At the rev-vdW-DF2 level, CH3 adsorbed on Ir(211) precovered with 12.8 F per nm² (1.09 nm² cell) (remark: the layer rearranges into a higher form than its reference, and a lower one may exist) shows a minimum bond length from adsorbed-species carbon to surface iridium of 2.14 Å, a minimum bond length from adsorbed-species hydrogen to surface iridium of 1.95 Å and a largest C-H bond length inside the adsorbate of 1.16 Å.